Calculations on Cu3Ta7O19 (P63) with r²SCAN+U yield a net magnetic moment μ of 0.00 μ_B/atom.
Calculations on an AgMg2InSe4(100) slab (Cm) with r²SCAN+rVV10 (remark: may be polar) yield a specific surface energy of 0.56 J m-2.
With r²SCAN+rVV10, we obtain for a Cs2MgSnTe4(001) slab (C2/c) an ionization potential (IP) of 4.50 eV.
Calculations on CuCrS2 (R-3m) with r²SCAN+rVV10 yield a ΔHf of -0.72 eV per atom.
Calculations on CeHf2GeO8 (I-42m) with HSE06 hybrid DFT yield a computed band-gap energy of 3.63 eV.
With r²SCAN+U, we obtain for AlIr5V6O24 (Cmm2) a ΔHf of -1.89 eV per atom.
With r2SCAN meta-GGA, we obtain for LaTa3O9 (Pnma) a shear elastic modulus of 104 GPa and an elastic modulus (E) of 263 GPa.
With Boltzmann equation in r²SCAN+U, we obtain for MgNiMnF6 (P-421m) (temperature: 300) an average frequency-normalised phonon broadening at 300 K from r2SCAN+U Boltzmann transport calculations of 2.00 % and a wave-like tunneling fraction of the lattice thermal conductivity at 300 K from the Boltzmann transport equation with r2SCAN+U of 8.52 %.
Calculations on Ra2Pt2Ag (Immm) with GGA-PBEsol yield a volume per atom of 26.6 Å^3/atom.
With HSE06 hybrid DFT, we obtain for InAlO3 (P63/mmc) a ΔHf of -2.36 eV per atom.
Calculations on AgNbO3 (R-3) with an optimally tuned hybrid (PBE-based, with a spin-orbit correction) yield a computed lowest direct band gap minus fundamental band gap from the optimally tuned hybrid of 0.09 eV.
Calculations on Cr2TiO5 (C2/c) with HSE06 hybrid DFT yield a computed Eg^dir of 3.22 eV.
Calculations on Ba3BN3 (Cmcm) with r2SCAN meta-GGA yield a computed band-gap energy of 1.27 eV.
With r²SCAN+U, we obtain for Cu6SnO8 (Fm-3m) a shear elastic modulus of 42 GPa and an elastic modulus (E) of 115 GPa.
Calculations on WO2 (Fm-3m) with r²SCAN+U yield a bulk modulus B of 306 GPa.
Calculations on Ca3Mn2W2O12 (P1) with r²SCAN+U yield a density ρ of 5.81 g cm⁻³ and an energy relative to the most stable decomposition products of 81 meV atom⁻¹.